Compound & Symmetry & System & Method & Remark & Result \\
\hline
(101) surface of α-cristobalite SiO₂ with 4.9 Q³ silanols per nm² & - & reaction O-BBr2* + H2O → O-BBr(OH)* + HBr (co-reactant's ligand exchange; following O-H* + BBr3 → O-BBr2* + HBr; the grafted B is bonded to one O of the surface), 1.63 nm² cell & rev-vdW-DF2//r2SCAN+rVV10 & not checked against measurements & reactant adsorption energy (negative if bound) -1.06 eV; ΔE_rxn (separated reactants → separated products) -0.56 eV; ΔE_rxn (separated reactants → separated products, best site found) -0.69 eV; ΔE (separated reactants → adsorbed products, before desorption) -0.94 eV; desorption energy E_des of the gaseous product 0.38 eV \\
reaction IrCp(CO)2* → IrCp(CO)* + CO* on Ir(111) precovered with 3.7 NH per nm² & - & 1.61 nm² cell & optB88-vdW//rev-vdW-DF2 & the same calculation in rev-vdW-DF2 missed its lab check on clean surfaces' barriers; an adsorbate's ring lies on the surface, and has nearly left its metal; the layer has a lower arrangement that the search missed; the search may have missed a lower arrangement of the layer & activation barrier relative to the adsorbed reactant 0.46 eV \\
ruthenium monosilicide (RuSi) & Pm-3m & I at a vacancy trap on the Ru sublattice, I next to 8 Si and 6 Ru, including the vacancy's formation, I taken from HI with release of H2, removed Ru referred to the pure element & RPBE on rescaled r2SCAN geometries & not checked against measurements & E_sol (no ZPE) 8.70 eV; ZPE-corrected solution energy (ZPE from r2SCAN) 8.71 eV \\
N substituting for O near the a-HfO₂/a-InGaZn₄O₇ interface & - & 0.2 Å into the amorphous InGaZn4O7 from interface 2, at a site bonded to 2 Hf + 1 Zn & HSE & one site in one model & net spin moment of the cell at charge +2 1 Bohr magnetons; nearest-neighbor distance of the N atom, to O, charge state +2 1.327 angstrom; IAO-based partial atomic charge on N at total charge +2 -0.40 e; highest Hirshfeld atomic spin density, on N, q = +2 0.55 Bohr magnetons \\
unsupported (-111) nanosheet comprising 6 cationic layers of m-ZrO₂ (P21/c) & - & bare, doped with 1 Hf for Zr per 44 Å² cell, dopants in the outermost cation layer & LDA on r2SCAN+rVV10 geometries & the same calculation in r2SCAN+rVV10 missed its lab check & segregation energy from the film's middle (negative if favorable) 0.060 eV per Hf \\
ZB gallium monoarsenide & - & Rh_{Ga} center & r2SCAN with HSE06 band edges & unreliable, as a larger cell changes the relaxation energy greatly & reorganisation energy λ for hole capture by a centre of charge -1 0.15 eV \\
rutile TiO2 & P42/mnm & Hg on Ti's site, net spin 1 μB at charge -1 and 0 μB at charge -2 & r²SCAN & one charge is never the lowest (negative U); depends on the cell's size; from an extrapolated curve; such barriers missed their lab check, and real ones can be far lower & electron capture barrier from Marcus theory (initial charge state -1) 0.51 eV \\
amorphous In-Ga-Zn oxide (In:Ga:Zn = 1:1:2) & - & O atom (neighbours Zn at 1.90 Å (which has 3 O), Ga at 1.90 Å (4 O), Zn at 2.02 Å (4 O); 3.12 Å from the defect) at an O vacancy with one H 3.7 Å away (charge -1; as H on metal; the missing O was bonded to 2 Ga and 1 Zn; the metals nearest to the vacant site are Zn at 1.4 Å, In at 1.9 Å, Zn at 2.3 Å, Ga at 3.0 Å and Zn at 3.3 Å) & LAK on r2SCAN geometries & such values missed their lab check; a learned potential made the glass; metals trap two of the electrons, and in HSE06 such forms are almost never as stable as charge +1 & NQCC C_Q for ¹⁷O 2.64 MHz; quadrupolar asymmetry 0.45 \\
bare W(110) slab & - & surface W atom (bonded to 10 W, and to C of the adsorbate; level with the adsorbate-free surface's top heavy atom) beside the adsorbed product of the step Et* → CH2=CH2* + H* (earlier: Et is adsorbed alone), coverage 0.88 per nm² & r2SCAN+rVV10 & the product may have lower forms & d_min(W–W) 2.69 angstrom; maximum bond distance r_max(W–W) 3.18 angstrom; surface–adsorbate W–C bond length 2.46 angstrom \\
Na on Ta's site in amorphous Ta50Si20N30 & - & mean over sites & r²SCAN & not checked against measurements; a learned potential made the glass; only 2 sites gave a value; sites were chosen for an easy hop of the host's atom & binding energy to a neighboring Ta vacancy (positive = attractive) 0.37 eV \\
Ru(dmbd)(CO)3 adsorbed on Ru(10-15) precovered with 11.8 H per nm² & - & 1.69 nm² cell, dmbd: 2,3-dimethylbutadiene & r2SCAN+rVV10//rev-vdW-DF2 & the same calculation in rev-vdW-DF2 missed its lab check on clean surfaces; an adsorbed state may be short-lived; it may split as it lands & E_ads (negative if bound) -3.47 eV; change in adsorption energy relative to the clean surface (positive = weaker binding) 2.13 eV \\
diamond cubic Si & Fd-3m & interstitial Mg, charge +1, spin 1/2, about Td symmetry, nucleus: Si with 4 Si at 2.36 Å, 7.09 Å from the atom with the most spin, mean of 4 alike & DD-PBE0 on HSE06 geometries & probably depends on the cell's size; sensitive to the k-mesh; rough, as it's sensitive to the k-mesh; the isotropic part lacks core polarization & ²⁹Si isotropic hyperfine coupling constant -8.54 MHz; anisotropic ²⁹Si hyperfine constant b (A∥ = a + 2b) -0.06 MHz \\
the aqueous oxidation of the Si-Si bond of SiH(OH)2-SiH3 (a cluster model of silicon) by ClO⁻ & - & 3 further explicit waters, etchant at 1 mol/L, multistep oxidation & ωB97M-V/C-PCM//B3LYP-D4 & this method missed its lab check; the change with temperature is unreliable; only the oxidant's O transfer was searched, and its Cl transfer may be much faster & log10 of the Eyring rate constant per bond (s⁻¹) at 80 °C and 1 M etchant 6.3 \\
Ta(CH₃)₃Cl₂ adsorbate on the aluminum-terminated (110) face of Al₃Ta already covered by 17.2 additional aluminum atoms per square nanometer & - & 1.4 nm² cell & rev-vdW-DF2 & - & Ta-C bond length of the adsorbed species 2.15 angstrom; longest Ta-Cl bond length in the adsorbate 2.34 angstrom \\
tungsten(IV) selenide (WSe₂) & - & Se recoil, 2H polytype, bonded to 3 W, 150-atom cell at 0 K, at r2SCAN+rVV10's lattice, kicked along [-1 0.04 0.96 0.42], 4° from pointing at a bonded neighbour, on a line that passes 0.2 Å from the W atom 2.5 Å ahead, one trajectory after a recoil of 35.7 eV & RPBE on r2SCAN geometries & not checked against measurements & trajectory maximum of E_pot − E_pot(perfect crystal) 25.66 eV \\
reaction Si2H6* → 2 SiH3* on Si-terminated IrSi(011) (axes b < a < c) precovered with 4.4 PF3 per nm² & - & 1.57 nm² cell & harmonic transition-state theory on RPBE//rev-vdW-DF2 & only an estimate, as no saddle converged; further bonds break past the saddle; the reactant is unbound in this method, so this means little & log10 k_f(200 °C) in s⁻¹ -12.3; log10 k_f(300 °C) in s⁻¹ -8.3; log10 k_f(400 °C) in s⁻¹ -5.6 \\
divanadium nitride (V₂N) & P-31m & Oᵢ center, most stable site, O taken from O2 gas & r2SCAN+rVV10 on rescaled r2SCAN geometries & not checked against measurements & E_sol (no ZPE) -2.53 eV; ZPE-corrected solution energy (ZPE from r2SCAN) -2.48 eV \\
hydroxylated monoclinic HfO2(001), with 7.6 bridging OH per nm² & - & band of the antisymmetric Hf-O stretch of OH bonded to two Hf (mixed with the bend of OH bonded to two Hf; one mode per cell) at the reacting site after the step O-H* + (O)2HfCl2* → (O)3HfCl* + HCl (earlier: HfCl4 binds at O-H and loses Cl as HCl, then the grafted group loses Cl as HCl to another O-H; one surface proton had also moved), 1.1 nm² cell & rev-vdW-DF2 & such values missed their lab check in r2SCAN+rVV10; the product may have lower forms; less sure, as it couples to atoms that were held & vibrational frequency in the harmonic approximation 525 1/cm \\
monoclinic zirconium oxide & P2₁/c & Ge_{Zr}–Nb_{Zr} pair, charge 0, spin 1/2, about C1 symmetry, nucleus: Nb with 7 O at 1.94 to 2.30 Å, part of the defect, 3.88 Å from the atom with the most spin & PBEsol on HSE06 geometries & this charge is never the stable one & Voronoi atomic spin population ρ 0.021 electrons \\
initially bare α-MoO3(010), after replacing 0.8 O per nm² by S & - & 1.29 nm² cell & r2SCAN+rVV10 & from a provisional projection; the slab may be too thin & baseline mean ICOHP per surviving Mo–O back bond, prior to modification, surface Mo that goes on to bond 1 added S -5.58 eV; post-modification mean ICOHP of surviving back bonds to O at surface Mo bonded to 1 added S -5.64 eV \\
CF₄ on hydroxyl-covered wurtzite ZnO(0001), bridging OH density 5.6 nm⁻² & - & coverage 0.92 per nm², intact & r2SCAN+rVV10 & the slab has an unscreened polarization field & energy cost of deforming the surface to its adsorbed geometry 0.01 eV; deformation energy of the adsorbate 0.00 eV; interaction energy between the deformed adsorbate and the deformed surface -0.33 eV; nonlocal dispersion component of E_ads -0.21 eV; change in zero-point energy upon adsorption 0.01 eV; highest normal-mode wavenumber of the adsorbate in the harmonic approximation 1231 1/cm \\
β-Si3N4(0001) with 6.0 NH2 and 6.0 NH per nm² & - & etch step (*N)2(*NH)Si(NH2) + HCl(g) + H2O(g) → (*N)2(*NH)SiCl + H2O(g) + NH3(g) (HCl replacing NH2, with H2O as the proton's relay), 1.50 nm² cell & ωB97M-V//r2SCAN+rVV10 with a CCSD(T) cluster correction & not checked against measurements & ΔE_rxn (separated reactants → separated products) -0.42 eV; reaction energy before product desorption, relative to the separated reactants -1.12 eV; energy change on desorption of both gaseous products 0.70 eV \\
amorphous Ga-Zn oxide (Ga:Zn = 1:1) & - & 11 non-hydroxyl O atoms (those within 4 Å of the defect) at interstitial H (charge -1; as a hydroxyl; nearest metals Zn at 2.3 Å, Zn at 2.5 Å, Zn at 2.6 Å, Zn at 2.6 Å and Ga at 2.8 Å) & r²SCAN & not checked against measurements; a learned potential made the glass; metals trap two of the electrons; without the cell's charged background, about 0.2 eV higher per unit of positive charge & average O 1s XPS binding-energy shift (initial-state approximation, referenced to the same atoms without the defect) -0.01 eV \\
short-circuited Pt(111)/wurtzite Al₀.₆₇Sc₀.₃₃N(0001)/Pt(111) capacitor & - & 8 cation planes thick, ordered alloy with zigzag chains of the rarer cation, fcc Pt strained to fit the film, abrupt single-domain model, with Sc in place of all the outermost cations at its top interface, polarized away from the top interface, at the interface that the polarization points toward & r2SCAN+rVV10 & not checked against measurements & number of contacts per unit area between film Al and electrode Pt atoms 10.9 per nm²; d_min(Al_film–Pt_electrode) 2.52 angstrom; interatomic distance averaged over Al(film)···Pt(electrode) contacts 2.69 angstrom; number of contacts per unit area between film Sc and electrode Pt atoms 14.5 per nm²; d_min(Sc_film–Pt_electrode) 2.70 angstrom; interatomic distance averaged over Sc(film)···Pt(electrode) contacts 3.15 angstrom \\
clean α-Al₂O₃(1-102) surface & - & ordered monolayer of the carboxylic acid C7H6O2 (R-COOH → RCOO* + H*, R = phenyl, H* on a surface anion), 2.74 molecules per nm², 2 per cell & rev-vdW-DF2 & this kind of calculation missed its lab check & monolayer thickness d between the uppermost atoms of the uncoated substrate and of the molecules, neglecting H 4.7 angstrom \\
InAs (F-43m) with Hg on 6.25% of the In sites (1.1×10²¹ cm⁻³) & - & periodic array of neutral dopants, at the undoped r2SCAN+rVV10 lattice, no spin-orbit coupling & TASK on r2SCAN geometries & not checked against measurements & depth of the Fermi level below the VBM (pristine host, same hole density, compensating jellium) 0.290 eV \\
Mg at the coincidence interface of Ir(111) with O-terminated α-quartz SiO2(0001) & - & one solute atom per 0.83 nm², matched at 13:4 surface cells, rotated by 13.9°, SiO2 strained by -0.4% and -0.4% & GGA-PBEsol & the same calculation in r2SCAN missed its lab check; an idealized interface, with no sites tried inside the SiO2; the partner has distorted; a lower, rearranged form isn't counted; the fracture surfaces are metastable; the bare oxygen-rich face may have a lower form & Rice-Wang ΔW_sep per solute, solute retained on the cleaved Ir surface (< 0 embrittling) 1.70 eV \\
Zr-site-substituted SrZrO₃ in the perovskite structure (1 Si per 8 f.u.) & - & stress-free, space group R-3, pseudocubic axes a ≤ b ≤ c & PBEsol on r2SCAN+rVV10 geometries & not checked against measurements & mean Born effective charge Z*_aa of Sr 2.53 e; average Born dynamical charge of Sr along b 2.53 e; average Born effective charge of Sr along the c axis 2.53 e; mean Born effective charge Z*_aa of Zr 5.86 e; average Born dynamical charge of Zr along b 5.86 e; average Born effective charge of Zr along the c axis 5.86 e \\
amorphous In-Zn oxide (In:Zn = 1:2) & - & Zn atom (bonded to 4 O; 3.91 Å from the defect) at an O vacancy (charge +2; the missing O was bonded to 1 In and 3 Zn; nearest metals Zn at 2.5 Å, In at 2.8 Å, Zn at 2.9 Å, Zn at 3.0 Å and Zn at 3.1 Å) & LAK on r2SCAN geometries & such values missed their lab check; a learned potential made the glass & ⁶⁷Zn NMR quadrupolar coupling parameter C_Q 26.3 MHz \\
amorphous Ga2O3 & - & Ga atom (bonded to 6 O at 1.92 to 2.12 Å), defect-free, quenched sample 7 & r²SCAN & such values missed their lab check; a learned potential made the glass & C_Q (e²qQ/h) of ⁷¹Ga -17.8 MHz; quadrupolar asymmetry 0.52 \\
amorphous In-Ga-O with In:Ga = 1:5 & - & O atom (of those within 4 Å) whose 1s level changes most at an O vacancy (charge 0) & LAK with a full core hole on r2SCAN geometries & such values missed their lab check; a learned potential made the glass; some sites include a lasting rearrangement of the glass & centre of gravity of the oxygen K-edge absorption spectrum over 528–548 eV, with 1 eV broadening and calibration to the measured peak of ZnO, averaged across the 15 sites with 3 Ga as bonded neighbours 538.85 eV; site-averaged O K-edge NEXAFS centroid for the 11 atoms with a first coordination shell of 1 In and 2 Ga (528–548 eV window, 1 eV broadening, calibrated to the experimental peak position of ZnO) 538.65 eV; O K-edge XAS onset shift vs. the same atom without the defect (mean of 32 sites) -0.39 eV; chemical shift of the O K absorption edge onset relative to the same atom with no defect (bottom of the range over 32 sites) -1.38 eV; defect-induced shift of the O K-edge XAS onset for the same atom (highest of 32 sites) 0.45 eV; spread (1 s.d.) of the X-ray absorption onset shift at the oxygen K edge among 32 sites 0.45 eV \\
TS2 of Si–Si bond oxidation by HO₂⁻(aq), Si(OH)₃–SiH₂F silicon model cluster & - & 3 further explicit waters, etchant at 1 mol/L, multistep oxidation; at this point: Si-O forms, Si-Si breaks, O-O breaks and 3 H transfers & ωB97M-V/SMD//B3LYP-D4 & - & Si–Si(leaving group) Wiberg bond index 0.70; IAO charge on the central Si atom 1.45 e; q_IAO(leaving Si) 0.95 e; WBI of the forming Si–O bond 0.12 \\